Computed values

Rh₂Ir₂ZrY₃ (P4mm)
functional: PET-OMAD-S (machine-learned potential)
formation energy: -0.80 eV per atom

ZrTi₅MoN₇ (R3m)
functional: SevenNet-l3i5 (machine-learned potential)
formation energy: -1.51 eV per atom

InFe₂Si (P4/mmm), FM
functional: vdW-DF-cx
remark: doubtful: it includes the strain energy of another functional's geometry
formation energy: -0.05 eV per atom

AlCo₂AgTe₄ (I-42m)
functional: DFT-HSE06
remark: not the ground state; doubtful: it relaxed to a cell whose proportions differ from the given one's by over 8%
formation energy: 0.06 eV per atom

Pb2SnHgSe4 (P2/m)
functional: MACE-MPA-0 (machine-learned potential)
formation energy: -0.40 eV per atom

VTiS₃Se (Pm)
functional: DFT-r2SCAN
remark: doubtful: it includes the strain energy of another functional's geometry
formation energy: -1.21 eV per atom

Ag₂BaSiS₃Se (Cmc2₁)
functional: mBEEF
remark: doubtful: it includes the strain energy of another functional's geometry
formation energy: -1.00 eV per atom

PdGeS₂Se (C2/m)
functional: revTPSS
remark: doubtful: it includes the strain energy of another functional's geometry
formation energy: -0.29 eV per atom

Zn₂Cr₄CAs (P-3m1)
functional: DFT-PBEsol
formation energy: 0.12 eV per atom

SnIn₂PdO₆ (R3)
functional: DFT-r2SCAN
formation energy: -1.38 eV per atom

Al₅Mn₂Mg (I4/mmm)
functional: SevenNet-0 (machine-learned potential)
formation energy: -0.15 eV per atom

BaSrCa2Bi2O (I4mm)
functional: DFT-HSE06
formation energy: -1.68 eV per atom